Relaxed structures from a DFT study of interstitial C at the coincidence interface of tetragonal MoSi2(110) with O-terminated α-quartz SiO2(0001)

They can include metastable forms and reference structures, such as a clean host or a free molecule. Learned potentials proposed many of the starting structures, and made any amorphous part.

A slab (CMo47O84Si129, net moment 1.7 μB), relaxed in r2SCAN with the first 48 atoms held:
261
Lattice="13.5521 0 0 6.7438 11.755 0 0 0 35.76" pbc="T T F"
Si 11.735 5.017 15.068
Si 16.52 6.663 15.313
Si 7.005 3.799 15.428
Si 12.997 10.16 15.391
Si 10.858 0.272 15.528
Si 2.146 1.629 15.549
O 11.549 3.495 15.582
Si 7.978 8.313 15.636
O 16.354 5.294 16.173
O 13.618 8.91 16.209
O 2.365 0.235 16.319
O 11.591 6.006 16.345
O 16.378 7.924 16.29
O 7.434 2.557 16.372
O 6.739 5.064 16.422
O 17.234 10.795 16.534
O 12.468 11.173 16.567
O 11.331 1.356 16.683
O 1.94 2.75 16.739
O 8.478 7.139 16.692
O 7.2 9.367 16.652
Si 11.523 3.014 17.177
Si 16.282 5.297 17.862
Si 13.972 9.064 17.891
Si 16.12 10.508 17.946
Si 11.7 5.409 17.984
Si 7.162 2.565 18.054
Si 7.144 5.148 18.103
Si 9.457 6.569 18.131
Si 7.121 10.484 18.069
Si 11.685 10.558 18.084
Mo 9.457 11.721 18.245
Si 2.705 2.8 18.276
Mo 13.926 4.008 18.313
Mo 7.139 7.89 18.349
Mo 16.287 7.909 18.286
Mo 18.447 11.67 18.331
Mo 7.171 0.005 18.384
Mo 4.936 3.928 18.43
Mo 9.439 3.941 18.351
Si 13.987 6.564 18.393
Mo 11.673 7.933 18.424
Si 9.317 1.348 18.528
Si 4.974 1.372 18.454
Si 4.962 6.47 18.463
Si 9.544 9.224 18.472
Si 18.451 9.164 18.571
Si 13.327 1.708 18.715
O 4.017 2.942 6.503
O 4.983 1.686 6.689
O 5.429 7.736 6.849
O 13.778 0.624 6.862
O 8.921 5.311 6.885
O 11.011 8.505 6.965
O 15.113 11.374 7.111
O 15.074 5.35 7.188
O 7.628 11.17 7.711
Si 4.433 2.479 7.996
O 8.366 6.205 8.11
O 17.596 9.544 8.064
O 11.452 7.615 8.236
O 15.633 4.367 8.335
Si 5.095 8.264 8.331
Si 9.087 4.778 8.402
O 16.237 9.176 8.429
Si 13.546 0.547 8.46
Si 10.58 8.976 8.452
Si 15.377 10.636 8.485
Si 14.602 5.572 8.723
O 5.468 3.343 8.869
O 3.417 1.702 8.966
O 8.162 3.587 8.965
O 9.078 8.892 8.963
O 12.121 0.212 9.08
O 10.516 4.706 9.111
O 6.399 8.837 9.104
O 13.122 5.209 9.181
O 11.348 10.198 9.18
O 4.348 7.21 9.313
O 14.045 10.125 9.27
O 14.308 1.579 9.434
O 16.228 11.611 9.481
O 15.198 6.77 9.616
Si 6.767 3.547 9.796
Si 7.783 8.753 9.907
Si 11.769 5.091 10.046
Si 2.24 1.772 10.059
Si 12.688 10.221 10.107
Si 10.925 0.047 10.151
Si 16.659 7.014 10.31
O 6.629 4.958 10.571
O 7.83 7.361 10.73
O 6.85 2.325 10.844
O 2.298 3.208 10.779
O 11.478 6.481 10.828
O 7.867 9.998 10.948
O 10.853 1.417 11.001
O 12.665 11.581 10.99
O 2.451 0.576 11.137
O 11.971 3.876 11.104
O 3.41 5.646 11.135
O 12.577 8.936 11.086
O 17.998 10.537 11.127
O 16.55 8.272 11.333
Si 7.287 6.074 11.529
Si 6.498 1.089 11.807
Si 2.719 4.364 11.816
Si 12.039 7.62 11.831
Si 11.323 2.638 11.919
Si 8.499 11.105 11.929
Si 17.296 9.47 12.123
O 8.594 5.43 12.246
O 14.877 4.826 12.498
O 7.881 0.683 12.563
O 6.132 6.502 12.575
O 13.291 7.015 12.645
O 10.002 3.186 12.688
O 3.796 3.757 12.847
O 10.803 8.07 12.796
O 7.25 11.661 12.803
O 5.361 1.562 12.872
O 12.452 2.075 12.943
O 9.649 10.469 12.883
O 16.195 10.28 13.004
O 18.443 8.819 13.08
Si 9.337 4.508 13.334
Si 14.186 5.939 13.437
Si 15.328 11.48 13.645
Si 13.248 0.926 13.744
Si 4.567 2.67 13.743
Si 5.538 7.473 13.715
Si 10.364 9.306 13.743
O 10.549 5.352 14.017
O 15.357 6.734 14.197
O 8.231 4.088 14.432
O 13.206 5.15 14.446
O 11.713 9.812 14.477
O 14.146 10.862 14.54
O 12.171 0.049 14.614
O 9.581 0.607 14.608
O 4.424 6.691 14.581
O 6.829 7.838 14.638
O 14.325 1.654 14.709
O 3.459 1.942 14.672
O 5.637 3.47 14.653
O 9.278 8.841 14.869
Mo 1.569 1.974 20.506
Si 8.336 3.292 20.505
Si 12.819 3.396 20.532
Si 6.063 4.569 20.545
Si 10.573 4.593 20.456
Si 15.081 4.616 20.508
Si 10.586 7.222 20.543
Si 15.124 7.235 20.531
Si 8.278 8.502 20.544
Si 12.829 8.547 20.521
Si 8.318 11.127 20.501
Si 12.837 11.11 20.512
Si 17.316 11.124 20.499
Si 8.298 0.642 20.615
Si 3.798 0.656 20.555
Mo 6.054 1.978 20.625
Mo 10.6 1.964 20.595
Si 3.816 3.319 20.582
Mo 3.803 5.921 20.629
Mo 8.316 5.919 20.551
Mo 12.841 5.933 20.57
Si 6.073 7.206 20.589
Si 17.303 8.51 20.633
Mo 6.065 9.815 20.627
Mo 10.554 9.836 20.635
Mo 15.093 9.818 20.624
Si 12.84 0.564 20.676
Mo 2.677 0.045 22.828
Mo 11.724 0.027 22.838
Si 4.953 1.339 22.809
Si 9.48 1.337 22.799
Si 13.998 1.353 22.82
Si 2.671 2.64 22.827
Si 7.189 2.635 22.83
Si 11.712 2.641 22.828
Mo 9.453 3.948 22.799
Mo 13.972 3.942 22.809
Si 7.196 5.256 22.799
Si 11.717 5.261 22.79
Si 4.912 6.55 22.838
Si 9.427 6.551 22.775
Si 13.953 6.56 22.78
Mo 11.704 7.86 22.826
Si 9.441 9.175 22.808
Si 13.965 9.179 22.809
Si 11.704 10.48 22.836
Si 16.2 10.462 22.819
Mo 7.206 0.031 22.854
Mo 4.933 3.946 22.854
Si 16.227 5.253 22.854
Mo 7.179 7.859 22.856
Mo 16.218 7.857 22.871
Si 18.48 9.173 22.851
Si 7.176 10.464 22.854
Si 8.34 3.3 25.043
Si 10.561 4.59 25.001
Si 10.588 7.227 25.049
Si 3.795 0.658 25.059
Si 8.328 0.687 25.106
Si 12.86 0.694 25.064
Mo 1.561 1.992 25.081
Mo 6.069 1.985 25.104
Mo 10.607 1.993 25.067
Si 6.056 4.586 25.126
Si 15.091 4.579 25.125
Mo 3.789 5.889 25.115
Mo 8.323 5.908 25.077
Mo 12.842 5.898 25.082
Si 6.042 7.228 25.141
Si 15.09 7.218 25.055
Si 8.293 8.521 25.088
Si 12.814 8.518 25.101
Mo 6.038 9.828 25.088
Mo 10.562 9.82 25.051
Mo 15.075 9.825 25.093
Si 8.292 11.121 25.09
Si 12.835 11.14 25.132
Si 17.356 11.128 25.084
Si 3.827 3.297 25.175
Si 12.85 3.253 25.159
Si 17.373 8.541 25.183
Si 11.782 4.917 27.109
Mo 9.508 3.956 27.213
Si 9.34 6.787 27.205
Mo 9.405 11.708 27.209
Mo 7.207 0.082 27.322
Mo 11.723 0.124 27.255
Si 4.892 1.192 27.307
Si 9.475 1.434 27.335
Si 7.273 2.701 27.263
Si 13.92 6.571 27.344
Mo 11.664 7.817 27.271
Mo 7.147 7.864 27.291
Mo 16.188 7.925 27.275
Si 9.438 9.213 27.342
Si 11.651 10.391 27.342
Si 16.209 10.611 27.317
Si 14.001 1.319 27.39
Si 2.675 2.416 27.385
Mo 4.965 3.89 27.409
Mo 13.993 3.938 27.354
Si 7.234 5.269 27.353
Si 16.198 5.44 27.386
Si 4.894 6.573 27.422
Si 13.952 9.218 27.364
Si 7.113 10.444 27.359
Mo 18.426 9.194 27.87
Mo 11.723 2.513 27.99
C 10.6 5.898 28.294
Si 6.075 2.006 29.134
Si 2.669 3.923 29.096
Si 8.964 5.417 29.324
Si 12.307 6.124 29.29
Si 16.01 9.353 29.376
Si 17.797 10.912 29.524

A slab (CMo47O84Si129, net moment 1.7 μB), relaxed in r2SCAN with the first 48 atoms held:
261
Lattice="13.5521 0 0 6.7438 11.755 0 0 0 35.76" pbc="T T F"
Si 11.735 5.017 15.068
Si 16.52 6.663 15.313
Si 7.005 3.799 15.428
Si 12.997 10.16 15.391
Si 10.858 0.272 15.528
Si 2.146 1.629 15.549
O 11.549 3.495 15.582
Si 7.978 8.313 15.636
O 16.354 5.294 16.173
O 13.618 8.91 16.209
O 2.365 0.235 16.319
O 11.591 6.006 16.345
O 16.378 7.924 16.29
O 7.434 2.557 16.372
O 6.739 5.064 16.422
O 17.234 10.795 16.534
O 12.468 11.173 16.567
O 11.331 1.356 16.683
O 1.94 2.75 16.739
O 8.478 7.139 16.692
O 7.2 9.367 16.652
Si 11.523 3.014 17.177
Si 16.282 5.297 17.862
Si 13.972 9.064 17.891
Si 16.12 10.508 17.946
Si 11.7 5.409 17.984
Si 7.162 2.565 18.054
Si 7.144 5.148 18.103
Si 9.457 6.569 18.131
Si 7.121 10.484 18.069
Si 11.685 10.558 18.084
Mo 9.457 11.721 18.245
Si 2.705 2.8 18.276
Mo 13.926 4.008 18.313
Mo 7.139 7.89 18.349
Mo 16.287 7.909 18.286
Mo 18.447 11.67 18.331
Mo 7.171 0.005 18.384
Mo 4.936 3.928 18.43
Mo 9.439 3.941 18.351
Si 13.987 6.564 18.393
Mo 11.673 7.933 18.424
Si 9.317 1.348 18.528
Si 4.974 1.372 18.454
Si 4.962 6.47 18.463
Si 9.544 9.224 18.472
Si 18.451 9.164 18.571
Si 13.327 1.708 18.715
O 4.014 2.945 6.503
O 4.981 1.69 6.686
O 5.43 7.74 6.849
O 13.776 0.629 6.862
O 8.921 5.314 6.884
O 11.012 8.504 6.967
O 15.114 11.378 7.111
O 15.076 5.349 7.19
O 7.626 11.173 7.708
Si 4.433 2.482 7.995
O 8.367 6.208 8.109
O 17.596 9.546 8.064
O 11.451 7.616 8.239
O 15.634 4.368 8.338
Si 5.095 8.267 8.332
Si 9.087 4.781 8.402
O 16.237 9.178 8.429
Si 13.546 0.55 8.46
Si 10.58 8.978 8.453
Si 15.377 10.638 8.485
Si 14.603 5.574 8.724
O 5.468 3.346 8.867
O 3.419 1.704 8.967
O 8.162 3.59 8.965
O 9.077 8.896 8.961
O 12.121 0.215 9.081
O 10.517 4.708 9.11
O 6.398 8.84 9.106
O 13.123 5.211 9.181
O 11.347 10.199 9.181
O 4.348 7.212 9.313
O 14.044 10.127 9.268
O 14.309 1.581 9.434
O 16.228 11.612 9.482
O 15.198 6.772 9.616
Si 6.768 3.548 9.795
Si 7.783 8.755 9.907
Si 11.77 5.092 10.046
Si 2.241 1.772 10.059
Si 12.688 10.222 10.106
Si 10.925 0.048 10.152
Si 16.659 7.015 10.31
O 6.629 4.957 10.573
O 7.831 7.36 10.727
O 6.85 2.324 10.84
O 2.299 3.208 10.781
O 11.478 6.481 10.83
O 10.853 1.416 11.003
O 7.869 9.996 10.951
O 12.666 11.581 10.991
O 2.451 0.576 11.136
O 11.971 3.876 11.102
O 3.41 5.646 11.134
O 12.578 8.936 11.084
O 17.999 10.537 11.126
O 16.55 8.272 11.334
Si 7.286 6.075 11.528
Si 6.496 1.091 11.807
Si 2.718 4.366 11.816
Si 12.038 7.622 11.832
Si 11.323 2.639 11.919
Si 8.499 11.107 11.93
Si 17.296 9.472 12.123
O 8.593 5.433 12.248
O 14.874 4.831 12.493
O 7.878 0.687 12.566
O 6.131 6.505 12.573
O 13.289 7.019 12.65
O 10 3.188 12.686
O 10.8 8.074 12.793
O 7.249 11.664 12.8
O 5.357 1.567 12.868
O 12.45 2.077 12.945
O 3.791 3.761 12.852
O 9.648 10.474 12.886
O 16.194 10.283 13.001
O 18.441 8.822 13.083
Si 9.336 4.509 13.334
Si 14.184 5.941 13.437
Si 15.327 11.482 13.645
Si 13.247 0.927 13.744
Si 4.565 2.672 13.743
Si 5.537 7.474 13.715
Si 10.364 9.308 13.743
O 10.549 5.353 14.017
O 15.357 6.734 14.196
O 8.231 4.089 14.432
O 13.206 5.149 14.446
O 11.713 9.812 14.477
O 14.146 10.862 14.54
O 12.171 0.049 14.614
O 9.581 0.608 14.608
O 4.425 6.692 14.581
O 6.829 7.839 14.637
O 14.325 1.654 14.709
O 3.459 1.942 14.672
O 5.637 3.47 14.652
O 9.279 8.841 14.87
Mo 1.568 1.972 20.504
Si 8.34 3.294 20.519
Si 12.813 3.396 20.531
Si 6.067 4.569 20.544
Si 10.571 4.593 20.462
Si 15.077 4.618 20.506
Si 10.583 7.22 20.546
Si 15.12 7.236 20.528
Si 8.28 8.5 20.544
Si 12.828 8.547 20.521
Si 8.317 11.127 20.5
Si 12.836 11.111 20.513
Si 17.314 11.126 20.494
Si 8.298 0.643 20.616
Si 3.799 0.655 20.555
Mo 6.055 1.977 20.629
Mo 10.6 1.963 20.6
Si 3.818 3.319 20.576
Mo 3.802 5.922 20.622
Mo 8.317 5.918 20.558
Mo 12.838 5.934 20.575
Si 6.076 7.204 20.586
Si 17.302 8.511 20.628
Mo 6.064 9.818 20.625
Mo 10.553 9.837 20.636
Mo 15.092 9.82 20.622
Si 12.837 0.566 20.675
Mo 2.674 0.044 22.831
Mo 11.724 0.028 22.845
Si 4.952 1.338 22.813
Si 9.478 1.344 22.802
Si 13.992 1.355 22.814
Si 2.67 2.642 22.797
Si 7.19 2.636 22.839
Si 11.709 2.651 22.838
Mo 4.933 3.944 22.848
Mo 9.457 3.944 22.821
Mo 13.97 3.939 22.801
Si 7.202 5.254 22.812
Si 11.708 5.261 22.813
Si 16.223 5.256 22.836
Si 4.914 6.545 22.822
Si 9.428 6.542 22.791
Si 13.948 6.563 22.794
Mo 11.695 7.868 22.827
Si 9.439 9.173 22.808
Si 13.965 9.182 22.799
Si 18.484 9.172 22.838
Si 7.177 10.463 22.846
Si 11.7 10.482 22.84
Si 16.199 10.467 22.808
Mo 7.207 0.032 22.864
Mo 7.177 7.864 22.853
Mo 16.217 7.863 22.862
Si 3.789 0.661 25.071
Si 8.326 0.692 25.117
Si 12.836 0.694 25.068
Mo 1.567 1.996 25.056
Mo 6.058 1.985 25.119
Mo 10.596 2.005 25.089
Si 3.817 3.298 25.139
Si 8.337 3.308 25.053
Si 6.044 4.579 25.12
Si 10.577 4.595 25.131
Si 15.093 4.6 25.075
Mo 3.787 5.888 25.09
Mo 8.322 5.888 25.084
Mo 12.853 5.911 25.061
Si 6.044 7.197 25.118
Si 10.581 7.217 25.065
Si 15.09 7.24 25.068
Si 8.306 8.486 25.088
Si 12.817 8.524 25.069
Si 17.37 8.522 25.124
Mo 6.028 9.819 25.108
Mo 10.557 9.829 25.066
Mo 15.082 9.838 25.098
Si 8.296 11.12 25.091
Si 12.835 11.146 25.148
Si 17.354 11.13 25.074
Si 12.813 3.308 25.186
Si 13.96 1.493 27.187
Mo 11.703 7.89 27.211
Mo 11.777 0.018 27.281
Mo 7.226 0.084 27.34
Si 4.888 1.183 27.335
Si 9.539 1.394 27.331
Si 2.681 2.473 27.337
Si 7.255 2.683 27.294
Mo 9.498 4.006 27.348
Mo 13.987 4.011 27.313
Si 13.918 6.627 27.32
Si 9.474 6.656 27.346
Mo 7.131 7.786 27.262
Mo 16.237 7.987 27.269
Si 9.469 9.148 27.327
Si 7.182 10.242 27.34
Si 16.241 10.643 27.289
Mo 9.329 11.726 27.28
Mo 4.922 3.871 27.386
Si 7.144 5.203 27.366
Si 11.736 5.365 27.412
Si 16.186 5.464 27.362
Si 4.894 6.533 27.405
Si 13.915 9.258 27.354
Si 11.604 10.436 27.363
Mo 18.413 9.159 27.704
Mo 11.754 2.618 27.857
C 10.914 4.226 28.834
Si 0.355 0.097 29.053
Si 2.675 3.944 29.086
Si 6.009 2.075 29.174
Si 8.357 5.903 29.247
Si 15.471 9.48 29.227
Si 12.561 4.456 29.605

A slab (CMo47O84Si129, net moment 1.7 μB), relaxed in r2SCAN with the first 48 atoms held:
261
Lattice="13.5521 0 0 6.7438 11.755 0 0 0 35.76" pbc="T T F"
Si 11.735 5.017 15.068
Si 16.52 6.663 15.313
Si 7.005 3.799 15.428
Si 12.997 10.16 15.391
Si 10.858 0.272 15.528
Si 2.146 1.629 15.549
O 11.549 3.495 15.582
Si 7.978 8.313 15.636
O 16.354 5.294 16.173
O 13.618 8.91 16.209
O 2.365 0.235 16.319
O 11.591 6.006 16.345
O 16.378 7.924 16.29
O 7.434 2.557 16.372
O 6.739 5.064 16.422
O 17.234 10.795 16.534
O 12.468 11.173 16.567
O 11.331 1.356 16.683
O 1.94 2.75 16.739
O 8.478 7.139 16.692
O 7.2 9.367 16.652
Si 11.523 3.014 17.177
Si 16.282 5.297 17.862
Si 13.972 9.064 17.891
Si 16.12 10.508 17.946
Si 11.7 5.409 17.984
Si 7.162 2.565 18.054
Si 7.144 5.148 18.103
Si 9.457 6.569 18.131
Si 7.121 10.484 18.069
Si 11.685 10.558 18.084
Mo 9.457 11.721 18.245
Si 2.705 2.8 18.276
Mo 13.926 4.008 18.313
Mo 7.139 7.89 18.349
Mo 16.287 7.909 18.286
Mo 18.447 11.67 18.331
Mo 7.171 0.005 18.384
Mo 4.936 3.928 18.43
Mo 9.439 3.941 18.351
Si 13.987 6.564 18.393
Mo 11.673 7.933 18.424
Si 9.317 1.348 18.528
Si 4.974 1.372 18.454
Si 4.962 6.47 18.463
Si 9.544 9.224 18.472
Si 18.451 9.164 18.571
Si 13.327 1.708 18.715
O 4.014 2.946 6.505
O 4.981 1.69 6.686
O 5.432 7.737 6.849
O 13.781 0.624 6.863
O 8.923 5.309 6.884
O 11.012 8.506 6.965
O 15.115 11.375 7.111
O 15.078 5.349 7.189
O 7.631 11.17 7.712
Si 4.433 2.482 7.996
O 8.369 6.205 8.107
O 17.597 9.544 8.063
O 11.453 7.616 8.236
O 15.636 4.367 8.337
Si 5.096 8.264 8.331
Si 9.089 4.779 8.402
O 16.238 9.177 8.431
Si 13.548 0.547 8.461
Si 10.581 8.977 8.452
Si 15.378 10.636 8.486
Si 14.604 5.573 8.723
O 5.47 3.344 8.868
O 3.42 1.704 8.967
O 8.164 3.589 8.968
O 9.079 8.892 8.962
O 12.123 0.211 9.08
O 10.518 4.707 9.11
O 6.399 8.837 9.104
O 13.124 5.21 9.181
O 11.348 10.198 9.181
O 4.349 7.21 9.312
O 14.046 10.126 9.269
O 14.31 1.578 9.436
O 16.229 11.611 9.482
O 15.199 6.771 9.616
Si 6.768 3.55 9.797
Si 7.784 8.755 9.907
Si 11.771 5.093 10.046
Si 2.241 1.772 10.06
Si 12.689 10.222 10.106
Si 10.927 0.047 10.151
Si 16.66 7.014 10.31
O 6.629 4.962 10.57
O 7.831 7.364 10.732
O 6.85 2.329 10.847
O 2.298 3.209 10.78
O 11.479 6.483 10.827
O 7.868 10.001 10.946
O 10.856 1.418 10.999
O 12.667 11.584 10.987
O 2.453 0.577 11.139
O 11.972 3.878 11.104
O 3.411 5.647 11.135
O 12.578 8.939 11.087
O 18 10.538 11.128
O 16.552 8.272 11.333
Si 7.287 6.075 11.529
Si 6.497 1.091 11.807
Si 2.719 4.365 11.816
Si 12.039 7.622 11.831
Si 11.324 2.64 11.918
Si 8.499 11.107 11.929
Si 17.297 9.472 12.123
O 8.593 5.431 12.246
O 14.877 4.828 12.496
O 7.88 0.684 12.564
O 6.131 6.503 12.574
O 13.291 7.016 12.646
O 10.001 3.187 12.685
O 3.795 3.758 12.848
O 10.802 8.071 12.795
O 7.249 11.663 12.8
O 5.359 1.562 12.871
O 12.45 2.076 12.944
O 9.648 10.47 12.884
O 16.195 10.281 13.002
O 18.442 8.82 13.082
Si 9.336 4.508 13.334
Si 14.186 5.939 13.437
Si 15.328 11.48 13.645
Si 13.247 0.927 13.744
Si 4.567 2.671 13.743
Si 5.538 7.473 13.715
Si 10.364 9.306 13.743
O 10.549 5.351 14.017
O 15.357 6.734 14.197
O 8.23 4.088 14.431
O 13.206 5.15 14.446
O 11.713 9.812 14.477
O 14.146 10.862 14.54
O 12.171 0.049 14.615
O 9.581 0.608 14.607
O 4.424 6.691 14.582
O 6.829 7.839 14.638
O 14.325 1.654 14.709
O 3.458 1.943 14.671
O 5.637 3.469 14.653
O 9.279 8.84 14.87
Mo 1.57 1.972 20.503
Si 8.338 3.292 20.514
Si 12.816 3.396 20.535
Si 6.067 4.568 20.543
Si 10.573 4.594 20.461
Si 15.077 4.615 20.509
Si 10.587 7.219 20.549
Si 15.12 7.233 20.527
Si 8.282 8.503 20.548
Si 12.827 8.544 20.523
Si 8.321 11.125 20.5
Si 12.835 11.11 20.514
Si 17.315 11.127 20.497
Si 8.297 0.643 20.617
Si 3.799 0.653 20.556
Mo 6.054 1.977 20.626
Mo 10.599 1.968 20.595
Si 3.815 3.316 20.576
Mo 3.8 5.921 20.622
Mo 8.321 5.916 20.552
Mo 12.84 5.934 20.575
Si 6.077 7.205 20.59
Si 17.301 8.509 20.627
Mo 6.069 9.817 20.619
Mo 10.554 9.834 20.638
Mo 15.091 9.815 20.617
Si 12.844 0.564 20.67
Mo 2.679 0.04 22.83
Mo 11.717 0.039 22.821
Si 4.95 1.332 22.811
Si 9.48 1.345 22.805
Si 13.997 1.356 22.816
Si 2.666 2.636 22.819
Si 7.189 2.633 22.836
Si 11.712 2.651 22.844
Mo 4.931 3.941 22.843
Mo 9.452 3.949 22.817
Mo 13.971 3.942 22.808
Si 16.221 5.248 22.835
Si 7.201 5.258 22.801
Si 11.717 5.259 22.81
Si 4.917 6.545 22.823
Si 9.428 6.548 22.789
Si 13.95 6.558 22.79
Mo 7.183 7.847 22.849
Mo 11.703 7.859 22.837
Si 9.442 9.168 22.821
Si 13.964 9.18 22.799
Si 18.484 9.171 22.817
Si 11.702 10.474 22.848
Si 16.194 10.468 22.806
Mo 7.204 0.031 22.856
Mo 16.224 7.862 22.868
Si 7.183 10.462 22.856
Si 12.865 0.703 25.038
Mo 6.079 9.842 25.005
Si 17.373 11.114 25.023
Si 3.787 0.644 25.074
Si 8.329 0.692 25.107
Mo 1.556 2 25.078
Mo 6.053 1.979 25.106
Mo 10.59 2.016 25.083
Si 3.801 3.277 25.144
Si 8.329 3.309 25.068
Si 6.039 4.568 25.077
Si 10.559 4.59 25.063
Si 15.073 4.584 25.117
Mo 3.789 5.878 25.088
Mo 8.303 5.914 25.096
Mo 12.852 5.912 25.09
Si 6.053 7.246 25.131
Si 10.59 7.215 25.078
Si 15.119 7.238 25.073
Si 8.284 8.509 25.136
Si 12.827 8.509 25.095
Si 17.372 8.528 25.12
Mo 10.576 9.796 25.077
Mo 15.079 9.83 25.093
Si 8.295 11.114 25.089
Si 12.835 11.132 25.149
Si 12.824 3.284 25.229
Mo 11.709 0.059 27.187
Si 11.647 5.172 27.235
Si 16.231 10.679 27.174
Mo 9.369 11.688 27.223
Mo 7.227 0.057 27.337
Si 4.882 1.148 27.331
Si 13.954 1.343 27.348
Si 7.215 2.647 27.29
Mo 9.418 4.01 27.287
Si 7.126 5.175 27.283
Si 16.219 5.436 27.342
Si 4.941 6.392 27.285
Si 9.459 6.626 27.301
Si 14.049 6.657 27.288
Mo 11.744 7.793 27.311
Mo 16.367 7.959 27.326
Si 9.454 9.14 27.343
Si 7.033 10.405 27.341
Si 9.485 1.459 27.391
Si 2.63 2.408 27.393
Mo 4.913 3.847 27.372
Mo 13.966 4.008 27.393
Mo 7.058 7.81 27.385
Si 13.988 9.207 27.382
Si 11.632 10.382 27.373
Mo 11.714 2.603 27.931
C 4.909 8.084 28.03
Mo 17.934 9.844 28.786
Si 2.697 3.953 29.092
Si 12.738 5.989 29.145
Si 5.995 2.03 29.181
Si 8.285 5.897 29.174
Si 15.489 9.777 29.207
Si 11.328 0.755 29.537
